Simulation summary

VLuO4 (No. 63)
functional: LDA
energy relative to the I41/amd structure: 100.2 meV/atom

scheelite-type VYO4
functional: PET-OMat-S (machine-learned potential)
energy relative to the I41/amd structure: 37.33 meV/atom

SrSi2 (No. 166)
functional: PBEsol+D3(BJ)
remark: doubtful: it includes the strain energy of another functional's geometry
energy relative to the I41/amd structure: 51.92 meV/atom